{"compound": "Ac2CoSnO6", "space_group": "C2/m, no. 12", "system": "neutral Co_Ac defect, 30 atoms/cell", "method": "r²SCAN+rVV10", "remark": "not the ground state", "M_tot per cell [μB]": 13, "max. atomic spin moment ms [μB]": 2.785}
{"compound": "NaCl-type plutonium monoarsenide", "method": "r2SCAN meta-GGA", "remark": "doubtful: it includes the strain energy of another functional's geometry", "formation energy [eV per atom]": -1.4}
{"compound": "WTi2Si2C5", "space_group": "R3m", "system": "neutral Si-on-W antisite, 40-atom cell", "method": "r2SCAN meta-GGA", "remark": "doubtful: the average over energy may be far from the value at the Fermi level itself, and can even change the other way", "mean density of states in a window of roughly ±0.4 eV centred on EF [states/eV per atom]": 0.234}
{"compound": "La3FeAl3Si2(10-10) surface", "space_group": "P-62m, no. 189", "system": "6.1 Å thick layer", "method": "HSE06 hybrid DFT", "net magnetization [μB per atom]": 0.3}
{"compound": "MgAs4", "space_group": "P21/c, no. 14", "method": "HSE06 hybrid DFT", "50th-percentile optical transition energy [eV]": 4.548}
{"compound": "TiMoVO6", "space_group": "P42nm, no. 102", "method": "MACE-MPA-0 (machine-learned potential)", "remark": "doubtful: it relaxed to a cell whose proportions differ from the given one's by over 8%", "Voigt–Reuss–Hill shear modulus [GPa]": 81.64, "E_Hill [GPa]": 217.5, "C11 [GPa]": 272.1, "C12 [GPa]": 183.8, "C13 [GPa]": 172.3, "C33 [GPa]": 353.0}
{"compound": "Zn2VO4", "space_group": "Fd-3m, no. 227", "method": "HSE06 hybrid DFT", "net magnetization [μB per atom]": 0.1}
{"compound": "Hf2Zr6ON", "space_group": "Fm-3m, no. 225", "method": "SCAN", "formation energy [eV per atom]": -1.0}
{"compound": "YScNi2Zn", "space_group": "Imm2", "system": "(010) surface, 10.4 Å film", "method": "r2SCAN meta-GGA", "mean nearest-neighbour distance [Å]": 2.483, "height difference between the highest and lowest nuclei in the film [Å]": 9.614, "smallest interatomic separation [Å]": 2.207}
{"compound": "MgTiAu4", "space_group": "Cmmm", "system": "(010) surface, 17.2 Å film", "method": "r2SCAN meta-GGA", "work function [eV]": 4.9}
{"compound": "Mg6Pd2Cu(11-20) surface", "space_group": "P-3m1, no. 164", "system": "9.1 Å thick layer", "method": "r2SCAN meta-GGA", "work function [eV]": 3.9}
{"compound": "Sc2MnFeCGe2(010) surface", "space_group": "Cm, no. 8", "system": "9.2 Å thick layer", "method": "DFT-LDA", "mean density of states in a window of roughly ±0.2 eV centred on EF [states/eV per atom]": 0.790, "spin polarisation near the Fermi level [%]": -4.15, "max. atomic spin moment ms [μB]": 2.249}
{"compound": "Y2CdSe4", "space_group": "I41/amd", "system": "P substituting for Se, 1 in 16", "method": "N12", "remark": "doubtful", "M_tot per cell [μB]": 0.311, "max. atomic spin moment ms [μB]": 0.065}
{"compound": "SmTlS2", "space_group": "R-3m, no. 166", "method": "r2SCAN meta-GGA", "mean density of states in a window of roughly ±0.2 eV centred on EF [states/eV per atom]": 0.516, "average band velocity magnitude at EF [10⁵ m/s]": 0.909, "spin polarisation near the Fermi level [%]": 89.68, "max. atomic spin moment ms [μB]": 4.984}
{"compound": "RuCo3Ni3", "space_group": "R3m, no. 160", "method": "GGA-PBEsol", "unit cell dimension a [Å]": 2.505, "unit-cell edge length c [Å]": 42.25, "ρ [g cm⁻³]": 9.848, "mean nearest-neighbour distance [Å]": 2.450, "smallest interatomic separation [Å]": 2.427}
{"compound": "CsRbPdH4", "space_group": "I-4m2, no. 119", "method": "GGA-PBEsol", "formation energy [eV per atom]": -0.3}
{"compound": "stannite-type Cu2CdGeTe4", "system": "Bi_Te defect, 12.5% Bi doping", "method": "SCAN+rVV10", "calculated energy of the lowest unoccupied state relative to the highest occupied state [eV]": 0.000}
{"compound": "BaV2P2", "space_group": "I4/mmm", "method": "r²SCAN-L", "mean density of states in a window of roughly ±0.4 eV centred on EF [states/eV per atom]": 0.693}
{"compound": "TaNbW4Mo2", "space_group": "P-4m2, no. 115", "system": "Zr_W defect (site 1 of 3), 12.5% Zr doping", "method": "HISS", "mean density of states in a window of roughly ±0.4 eV centred on EF [states/eV per atom]": 0.475}
{"compound": "MgPd7Sb2As2", "space_group": "C2/m, no. 12", "system": "P_As defect, 1 in every 8 substituted", "method": "TM", "remark": "doubtful: it includes the strain energy of another functional's geometry", "ΔE_sub [eV]": -0.2}
{"compound": "MgLaNi2P2", "space_group": "P-3m1, no. 164", "system": "Li_Mg defect, 1 in every 4 substituted", "method": "r2SCAN meta-GGA", "mean density of states in a window of roughly ±0.4 eV centred on EF [states/eV per atom]": 0.460}
{"compound": "Ta6WC7", "space_group": "C2/m, no. 12", "method": "DFT-LDA", "mean density of states in a window of roughly ±0.4 eV centred on EF [states/eV per atom]": 0.349}
{"compound": "MnFeS3(100) surface", "space_group": "P21/m, no. 11", "system": "11.1 Å thick layer", "method": "HSE06 hybrid DFT", "net magnetization [μB per atom]": 0.8}
{"compound": "Ti3InN2", "space_group": "P63/mmc", "system": "neutral H interstitial, 48-atom cell", "method": "r2SCAN meta-GGA", "mean density of states in a window of roughly ±0.4 eV centred on EF [states/eV per atom]": 0.487}
{"compound": "HfTi2VSe8", "space_group": "P2/m, no. 10", "method": "rVV10", "average volume per atom [A^3/atom]": 23}
{"compound": "Ba4Au3Zn", "space_group": "Pmm2", "system": "neutral Au-on-Zn antisite, 32-atom cell, from the pure elements", "method": "GGA-PBEsol", "formation energy [eV]": -1.0}
{"compound": "Pt2STe3", "space_group": "C2/m", "system": "sheet, 2 layers", "method": "HSE06+D3(BJ)", "calculated lowest direct band-gap energy E_dir [eV]": 0.911}
{"compound": "Cu2P(111) surface", "space_group": "Fm-3m, no. 225", "system": "6.2 Å thick layer", "method": "r²SCAN+D3(BJ)", "mean density of states in a window of roughly ±0.2 eV centred on EF [states/eV per atom]": 0.787}
{"compound": "LaCuIn3(100) surface", "space_group": "I4mm, no. 107", "system": "6.8 Å thick layer", "method": "GGA-PBEsol", "remark": "doubtful", "mean density of states in a window of roughly ±0.2 eV centred on EF [states/eV per atom]": 0.579}
{"compound": "spinel magnesium orthogermanate", "system": "B_Ge defect, 1 in every 8 substituted", "method": "PET-OMat-S (machine-learned potential)", "ΔE_sub [eV]": 2.0}
{"compound": "Al3B5P5As3", "space_group": "P3m1, no. 156", "system": "Ti_Al defect (site 2 of 3), 1 in every 9 substituted", "method": "r2SCAN meta-GGA", "unit cell dimension a [Å]": 3.456, "unit-cell edge length c [Å]": 24.01, "average distance from the dopant site to its 4 nearest neighbors [Å]": 2.344, "relative variation of the volume per atom [%]": -0.409}
{"compound": "Fe6Co", "space_group": "R-3m, no. 166", "method": "PET-OMat-S (machine-learned potential)", "remark": "without LO-TO splitting", "maximum zone-center phonon frequency (no LO-TO splitting) [cm⁻¹]": 287}